| formula | symmetry | case | functional | result |
|---|---|---|---|---|
| SrCa2O3 | P-3m1 | (10-10) surface, 12.0 Å film | DFT (LDA) | ionization potential 3.22 eV |
| Ta$_{5}$Nb$_{4}$Pt intermetallic | P4/mmm | (1 1 0) surface, 9.3-Å-thick slab | DFT-r2SCAN | workfunction 4.64 eV |
| Ca2Pd6Sb | C2/m | (100) surface, 19.0 Å film | r2SCAN+rVV10 | workfunction 3.92 eV |
| Sc2HfB6 | P6/mmm | neutral Sc vacancy, 27-atom cell | HISS | mean density of states in a window of roughly ±0.4 eV centred on E$_{F}$ 0.163 states/eV per atom |
| Zr$_{2}$CoNiSb$_{2}$ (zirconium cobalt nickel antimonide) | Fdd2 | substitutional Pt impurity at the Co site, 1 out of 4 | DFT-PBEsol | mean density of states in a window of roughly ±0.4 eV centred on E$_{F}$ 0.533 states/eV per atom |
| LaYO3 | P6/mmm | (10-11) surface, 4.0 Å film | DFT-r2SCAN | electron affinity χ 1.07 eV |
| NiAs-type NbS | P63/mmc | (11-20) surface, 6.5 Å film | DFT-r2SCAN | surface energy 1.02 J/m^2 |
| CaAuAgIn intermetallic | F$\bar{4}$3m | neutral Ag-on-In antisite defect, supercell of 32 atoms | optPBE-vdW | mean density of states in a window of roughly ±0.4 eV centred on E$_{F}$ 0.388 states/eV per atom |
| Ag$_{4}$CuS$_{2}$ (silver copper sulfide) | R$\bar{3}$m | (0001) surface, 14.2-Å-thick slab | DFT-PBEsol | mean density of states in a window of roughly ±0.2 eV centred on E$_{F}$ 0.360 states/eV per atom |
| BaZnAlSi2 | I-4m2 | (100) surface, 4.4 Å film | DFT-r2SCAN | average nearest-neighbor distance ⟨d$_{NN}$⟩ 2.663 Å; distance between the top and bottom atomic planes of the slab 3.094 Å; minimum interatomic distance 2.391 Å |
| In6NP5 | Pmm2 | neutral N interstitial, 24-atom cell, from the pure elements | r2SCAN+D3(BJ) | defect formation enthalpy ΔH$_{f}$ 1.82 eV |
| germanium disulfide | Pc | substitutional Mo impurity at the Ge site (site 5 of 6), 1 out of 12 | DD-r2SCANH | calculated energy of the lowest unoccupied state relative to the highest occupied state 2.187 eV |